N on C's site next to O on C's site in C [Fd-3m] (charge -1, Cs symmetry) was studied in RPBE at r2SCAN's lattice, where its average O–C bond length over 2 bonds to the defect O equals 1.383 angstrom and its average N–C bond length over 3 bonds to the defect N equals 1.447 angstrom.